With PBEsol ΔSCF on r²SCAN+rVV10 geometries, we obtain for a surface F atom (bonded to Hf, and to Al of the adsorbate; 0.5 Å below the adsorbate-free surface's top heavy atom) beside intact adsorbed AlMe2Cl on fluorinated monoclinic HfO2(-111), with 18.3 F per nm² (coverage 0.76 per nm²) (remark: its lab check passed, but had no case like this; the surface is metastable, as it has a lower form; a bond of the surface opens) a F 1s binding energy (referenced to the vacuum level of the adsorbate-free surface, calibrated to one measured line) of 692.52 eV.

Calculations on an F atom (in FN; bonded to N) of reacted NF3 (split into FN (on O) and 2 × F (on Zn)) on clean wurtzite ZnO(10-10) (coverage = 0.75/nm2) with HSE06 ΔSCF on r²SCAN+rVV10 geometries (remark: its lab check passed, but had no case like this; other products may be lower; less sure, as electrons probably drifted into a level that the hole pulls down) yield a F 1s binding energy (referenced to the vacuum level of the adsorbate-free surface, calibrated to one measured line) of 690.97 eV.

Calculations on an F atom (bonded to C; F-C 1.30 Å; one of 2 alike) of intact adsorbed hexafluorobutadiene on pristine β-Si3N4(0001) (coverage = 0.67/nm2) with r²SCAN ΔSCF on r²SCAN+rVV10 geometries (remark: its lab check passed, but had no case like this; the surface is metastable, as it has a lower form; at best metastable, as a reacted form is lower; less sure, as electrons probably drifted into a level that the hole pulls down) yield a F 1s binding energy (referenced to the vacuum level of the adsorbate-free surface, calibrated to one measured line) of 694.99 eV.

Calculations on an F atom (in F4H3N2W; bonded to W; accepting an H bond from O; one of 3 alike) of the adsorbed product of the step O-WF5* + N2H4 → O-WF4(NHNH2)* + HF (earlier: WF6 binds at O-H and loses F as HF) on α-cristobalite SiO2(101) with 4.9 single silanols per nm² (coverage 0.61 per nm²) with r²SCAN ΔSCF on r²SCAN+rVV10 geometries (remark: its lab check passed, but had no case like this; the product may have lower forms) yield a F 1s binding energy (referenced to the vacuum level of the adsorbate-free surface, calibrated to one measured line) of 690.90 eV.

With HSE06 ΔSCF on r²SCAN+rVV10 geometries, we obtain for a surface F atom (bonded to Si, and to Hf of the adsorbate; 0.1 Å above the adsorbate-free surface's top heavy atom) beside intact adsorbed HfCp(NMe2)3 on Si(100)-(2×1):F with F–Si–Si–F dimers (coverage = 0.85/nm2) (remark: its lab check passed, but had no case like this; partly dissociated, with a bond stretched by over 18%; at best metastable, as a reacted form is lower) a F 1s binding energy (referenced to the vacuum level of the adsorbate-free surface, calibrated to one measured line) of 690.68 eV.

With r²SCAN ΔSCF on r²SCAN+rVV10 geometries, we obtain for an F atom (bonded to Al of the surface; accepting an H bond from O) of reacted HF (split into F (on Al) and H (on O)) on clean α-Al2O3(1-102) slab (coverage = 0.82/nm2) (remark: its lab check passed, but had no case like this; other products may be lower) a F 1s binding energy (referenced to the vacuum level of the adsorbate-free surface, calibrated to one measured line) of 689.71 eV.

With HSE06 ΔSCF on r²SCAN+rVV10 geometries, we obtain for a surface F atom (bonded to Al, and to Ti of the adsorbate; 0.2 Å below the adsorbate-free surface's top heavy atom; one of 2 alike) beside intact adsorbed TiCl4 on F-covered AlN(0001) (3 F per 4 topmost Al) (coverage = 1.00/nm2) (remark: its lab check passed, but had no case like this; the slab has an unscreened polarization field; the slab's own field lowers the top's lines by roughly 0.55 eV against the substrate's; a bond of the surface opens) a F 1s binding energy (referenced to the vacuum level of the adsorbate-free surface, calibrated to one measured line) of 692.23 eV.

With HSE06 ΔSCF on r²SCAN+rVV10 geometries, we obtain for an F atom (bonded to Cl) of intact adsorbed ClF3 on hydroxylated monoclinic ZrO2(-111) surface (4.5 bridging OH/nm²) (coverage = 0.75/nm2) (remark: its lab check passed, but had no case like this; at best metastable, as a reacted form is lower; less sure, as electrons probably drifted into a level that the hole pulls down) a F 1s binding energy (referenced to the vacuum level of the adsorbate-free surface, calibrated to one measured line) of 688.55 eV.

With r²SCAN ΔSCF on r²SCAN+rVV10 geometries, we obtain for an F atom (bonded to Ti of the surface; F-surface Ti 1.95 Å) of reacted NF3 (split into NO (with O from the slab, with no bond to the surface) and 3 × F (on Ti)) on bare, unpassivated (101) surface of the anatase polymorph of TiO2 (coverage = 0.86/nm2) (remark: its lab check passed, but had no case like this; other products may be lower; less sure, as electrons probably drifted into a level that the hole pulls down) a F 1s binding energy (referenced to the vacuum level of the adsorbate-free surface, calibrated to one measured line) of 689.79 eV.